Computed values

| crystal | method | work of separation [J/m²] | shortest distance across [Å] | interface dipole [eV] |
|---|---|---|---|---|
| AlAs(110) [F-43m] on a Ba₃In₂O₆(001) [I4/mmm] substrate | r2SCAN+rVV10 | 0.79 | 1.81 | 2.26 |